crystal & symmetry & case & method & remark & result \\
\hline
W6Si3C2N & P2 & +1% biaxial strain in the (001) plane, other dimensions held & SCAN & - & average DOS within approximately ±0.4 eV of the Fermi level 0.440 states/eV per atom \\
tetragonal Rh-Co-Ni-Al compound Rh$_{6}$CoNiAl$_{8}$ & I4/mmm & - & DFT-HSE06 & - & calculated bandgap 0.00 eV \\
triclinic NaSO$_{4}$ & P-1 & - & DFT-PBEsol & - & median energy of optical excitations 11.08 eV \\
Ca2ScAg4Ge3 & P-4m2 & - & SCAN+rVV10 & - & formation energy -0.41 eV per atom \\
In2S2Se & R-3m & - & rMS-RPBEl & doubtful: it includes the strain energy of another functional's geometry & formation energy -0.41 eV per atom \\
hexagonal vanadium molybdenum zirconium nitride V$_{2}$MoZrN$_{4}$ & P-6m2 & - & DFT-HSE06 & - & formation energy -0.90 eV per atom \\
trigonal cesium potassium chloride CsK$_{2}$Cl$_{3}$ & P-3m1 & - & AM05 & - & bulk modulus B$_{0}$ 14 GPa \\
SrAg4Sb4 & I4/m & - & PET-OMAD-S (machine-learned potential) & - & formation energy -0.07 eV per atom \\